Calculated properties

formula & space group & case & functional & remark & result \\
\hline
Al$_6$TaTi & Cmmm & -1.5% (010) biaxial strain & EAM (force field) & - & energy relative to the unstrained cell 1.777 meV/atom; mean in-plane stress, positive in tension -1.149 GPa \\
Cu$_2$GaInSe$_4$ & I$\bar{4}$ & -1.5% (001) biaxial strain & CHGNet 0.3.0 (machine-learned potential) & - & energy relative to the unstrained cell 0.745 meV/atom; mean in-plane stress, positive in tension -0.350 GPa \\
CGe$_2$Si$_2$Sn & Imm2 & +1% (001) biaxial strain & PBEsol & - & energy relative to the unstrained cell 1.615 meV/atom; mean in-plane stress, positive in tension 1.371 GPa \\
HfO$_8$Ti$_3$ & P2/m & -1.2% (001) biaxial strain & PBE & - & energy relative to the unstrained cell 3.214 meV/atom; mean in-plane stress, positive in tension -3.726 GPa \\
wurtzite GaN & P63mc & +2.4% biaxial strain in the (11-20) plane, other dimensions held & GFN1-xTB (tight binding) & - & energy relative to the unstrained cell 10.39 meV/atom; mean in-plane stress, positive in tension 5.026 GPa \\
AlInO$_3$ & R3c & +4.5% (11$\bar{2}$0) biaxial strain & PET-MAD-S 1.6+D3(BJ) (machine-learned potential) & - & energy relative to the unstrained cell 40.63 meV/atom; mean in-plane stress, positive in tension 13.22 GPa \\
C40 VSi2 & P6422 & -2.4% uniaxial strain along [11-20] & r2SCAN & doubtful & energy relative to the unstrained cell 9.336 meV/atom \\
As$_3$In$_4$P & P$\bar{4}$3m & +1.5% [001] uniaxial strain & AM05 & - & energy relative to the unstrained cell 0.947 meV/atom; uniaxial stress, positive in tension 0.769 GPa \\
hexagonal cadmium(II) selenide & - & -1.6% (11$\bar{2}$0) biaxial strain & bond-order (force field) & - & energy relative to the unstrained cell 3.659 meV/atom; mean in-plane stress, positive in tension -1.409 GPa \\
CN$_2$Nb$_3$ & P$\bar{3}$m1 & +2.4% (0001) biaxial strain & PET-MAD-S 1.6 (machine-learned potential) & - & energy relative to the unstrained cell 8.565 meV/atom; mean in-plane stress, positive in tension 5.451 GPa \\
Ge$_9$Si & R3m & -2.4% (0001) biaxial strain & LDA & - & energy relative to the unstrained cell 15.46 meV/atom; mean in-plane stress, positive in tension -5.000 GPa \\
Cd$_5$SeTe$_4$ & I$\bar{4}$ & +3% [110] uniaxial strain & bond-order (force field) & - & energy relative to the unstrained cell 3.810 meV/atom; uniaxial stress, positive in tension 1.247 GPa \\
Al$_2$NP & P$\bar{4}$m2 & +0.8% (110) biaxial strain & PBEsol & - & energy relative to the unstrained cell 1.083 meV/atom; mean in-plane stress, positive in tension 1.500 GPa \\
GeSnO4 & Cmmm & +3% uniaxial strain along [010] & PBEsol & - & energy relative to the unstrained cell 10.64 meV/atom; uniaxial stress, positive in tension 10.52 GPa \\
aluminium oxide & R3m & -3% biaxial (0001) strain at constant perpendicular cell length & rigid-ion Morse (force field) & - & energy relative to the unstrained cell 35.05 meV/atom; mean in-plane stress, positive in tension -22.93 GPa \\
GeSb$_4$SnTe$_8$ & - & 2D sheet, uniaxially strained by +1% along a shortest lattice vector & PET-MAD-S 1.6 (machine-learned potential) & - & energy relative to the unstrained cell 0.445 meV/atom; uniaxial stress, positive in tension 0.621 N/m \\